First-principles data

## Al substituting for Si at the (211) twin boundary in C11b WSi2, one solute atom per 0.85 nm²
RPBE results
remark: not checked against measurements
segregation energy at the most stable site, relative to a substitutional site in bulk WSi2 (negative = favorable segregation): -0.46 eV

## Ti substituting for Si at the coincidence interface of tetragonal WSi2(110) with Ti-terminated TiN(111), Γ = 1/0.71 atoms/nm², 4:9 interface supercell, twisted by 0.2°, TiN lattice strained 1.2% and 0.4%
DFT (r2SCAN) results
remark: not checked against measurements; an idealized interface, with no sites tried inside the TiN
segregation energy at the most stable site, relative to a substitutional site in bulk WSi2 (negative = favorable segregation): -0.70 eV